Computed values

- PtPd2Al (Fmmm, No. 69), lead replacing aluminum, on 1 of 8 sublattice sites: r2SCAN+rVV10 N(E) within ~0.4 eV of EF 0.533 states/eV per atom
- Mg15Si (P-6m2, No. 187), neutral magnesium vacancy (site 5 of 5), 48-atom supercell: HSE03 N(E) within ~0.4 eV of EF 0.362 states/eV per atom